DFT results

When the interface of SiGe (Ge content 68.75%) with Si, strained to Si0.25Ge0.75 (001) is calculated with HSE06 with spin–orbit coupling, the CBM of Si relative to Si0.3125Ge0.6875 is -0.625 eV, the VBM of Si0.3125Ge0.6875 relative to Si is 0.350 eV, the calculated energy gap of Si0.3125Ge0.6875 is 0.902 eV and the calculated energy gap of Si is 0.627 eV.
We ran a dielectric-dependent hybrid with spin–orbit coupling on the interface of β-Ga2O3 with β-Al0.25In0.25Ga1.5O3, strained to β-Ga2O3 (−201) and found that its CBM of β-Al0.25In0.25Ga1.5O3 relative to β-Ga2O3 is 0.0993 eV, its calculated energy gap of β-Ga2O3 is 5.05 eV and its calculated energy gap of β-Al0.25In0.25Ga1.5O3 is 5.05 eV.
When the interface of β-Ga2O3 with β-Al0.75In0.25GaO3, strained to β-Al0.25Ga1.75O3 (−201) is calculated with a dielectric-dependent hybrid with spin–orbit coupling, the CBM of β-Al0.75In0.25GaO3 relative to β-Ga2O3 is 0.518 eV, the calculated energy gap of β-Ga2O3 is 5.12 eV and the calculated energy gap of β-Al0.75In0.25GaO3 is 5.57 eV.
When the interface of InGaP (In content 50%) with InAlP (In content 31.25%), strained to GaAs (001) is calculated with HSE06 with spin–orbit coupling, the CBM of In0.3125Al0.6875P relative to In0.5Ga0.5P is -0.165 eV, the VBM of In0.5Ga0.5P relative to In0.3125Al0.6875P is 0.312 eV, the calculated energy gap of In0.5Ga0.5P is 1.94 eV and the calculated energy gap of In0.3125Al0.6875P is 2.09 eV.
When the interface of GaAsSb (Sb content 93.75%) with Al0.8125Ga0.1875As0.4375Sb0.5625, strained to GaSb (001) is calculated with HSE06 with spin–orbit coupling, the CBM of Al0.8125Ga0.1875As0.4375Sb0.5625 relative to GaAs0.0625Sb0.9375 is 0.252 eV, the VBM of GaAs0.0625Sb0.9375 relative to Al0.8125Ga0.1875As0.4375Sb0.5625 is 0.483 eV, the calculated energy gap of GaAs0.0625Sb0.9375 is 0.500 eV and the calculated energy gap of Al0.8125Ga0.1875As0.4375Sb0.5625 is 1.24 eV.
We ran HSE06 with spin–orbit coupling on the interface of InGaSb (In content 25%) with GaSb, strained to In0.125Al0.875Sb (001) and found that its CBM of GaSb relative to In0.25Ga0.75Sb is 0.0862 eV, its VBM of In0.25Ga0.75Sb relative to GaSb is -0.0397 eV, its calculated energy gap of In0.25Ga0.75Sb is 0.323 eV and its calculated energy gap of GaSb is 0.369 eV.
We ran HSE06 with spin–orbit coupling on Al0.4375Ga0.5625N/GaN on GaN(0001) and found that its CBM of GaN relative to Al0.4375Ga0.5625N is -0.494 eV, its calculated energy gap of Al0.4375Ga0.5625N is 4.00 eV and its calculated energy gap of GaN is 3.22 eV.
We ran HSE06 with spin–orbit coupling on Si0.875Sn0.125/Si0.75Ge0.25 on Si(001) and found that its CBM of Si0.75Ge0.25 relative to Si0.875Sn0.125 is 0.109 eV, its VBM of Si0.875Sn0.125 relative to Si0.75Ge0.25 is 0.227 eV, its calculated energy gap of Si0.875Sn0.125 is 0.600 eV and its calculated energy gap of Si0.75Ge0.25 is 0.935 eV.
When GaAs0.8125Sb0.1875/GaAs on GaAs(110) is calculated with HSE06 with spin–orbit coupling, the CBM of GaAs relative to GaAs0.8125Sb0.1875 is -0.0530 eV, the VBM of GaAs0.8125Sb0.1875 relative to GaAs is 0.316 eV, the calculated energy gap of GaAs0.8125Sb0.1875 is 1.04 eV and the calculated energy gap of GaAs is 1.30 eV.
We ran HSE06 with spin–orbit coupling on Ge/MgS on In0.1875Al0.1875Ga0.625As(110) (remark: this method failed a lab check: barrier for electrons) and found that its CBM of MgS relative to Ge is 0.652 eV.
We ran HSE06 with spin–orbit coupling on the interface of InGaAs (In content 50%) with GaAsSb (Sb content 81.25%), strained to InP (001) and found that its CBM of GaAs0.1875Sb0.8125 relative to In0.5Ga0.5As is 0.642 eV, its VBM of In0.5Ga0.5As relative to GaAs0.1875Sb0.8125 is -0.664 eV, its calculated energy gap of In0.5Ga0.5As is 0.652 eV and its calculated energy gap of GaAs0.1875Sb0.8125 is 0.630 eV.
When the interface of Si with Si0.28125Ge0.59375Sn0.125, strained to Si0.6875Ge0.3125 (001) is calculated with HSE06 with spin–orbit coupling, the CBM of Si0.28125Ge0.59375Sn0.125 relative to Si is 0.364 eV, the VBM of Si relative to Si0.28125Ge0.59375Sn0.125 is -0.893 eV, the calculated energy gap of Si is 0.918 eV and the calculated energy gap of Si0.28125Ge0.59375Sn0.125 is 0.389 eV.
When GaAs/In0.125Ga0.875As0.3125P0.6875 on GaAs(001) is calculated with HSE06 with spin–orbit coupling, the CBM of In0.125Ga0.875As0.3125P0.6875 relative to GaAs is 0.245 eV, the VBM of GaAs relative to In0.125Ga0.875As0.3125P0.6875 is 0.218 eV, the calculated energy gap of GaAs is 1.30 eV and the calculated energy gap of In0.125Ga0.875As0.3125P0.6875 is 1.77 eV.
We ran HSE06 with spin–orbit coupling on GaAs/In0.125Al0.875As0.75P0.25 on GaAs(001) and found that its CBM of In0.125Al0.875As0.75P0.25 relative to GaAs is 0.106 eV, its VBM of GaAs relative to In0.125Al0.875As0.75P0.25 is 0.533 eV, its calculated energy gap of GaAs is 1.30 eV and its calculated energy gap of In0.125Al0.875As0.75P0.25 is 1.94 eV.
We ran HSE06 with spin–orbit coupling on the interface of InGaN (In content 12.5%) with In0.125Al0.25Ga0.625N, strained to GaN (0001) and found that its CBM of In0.125Al0.25Ga0.625N relative to In0.125Ga0.875N is 0.260 eV, its calculated energy gap of In0.125Ga0.875N is 2.75 eV and its calculated energy gap of In0.125Al0.25Ga0.625N is 3.20 eV.
When the interface of AlGaP (Al content 81.25%) with InAlP (In content 12.5%), strained to GaP (110) is calculated with HSE06 with spin–orbit coupling, the CBM of In0.125Al0.875P relative to Al0.8125Ga0.1875P is -0.109 eV, the VBM of Al0.8125Ga0.1875P relative to In0.125Al0.875P is -0.0735 eV, the calculated energy gap of Al0.8125Ga0.1875P is 2.20 eV and the calculated energy gap of In0.125Al0.875P is 2.01 eV.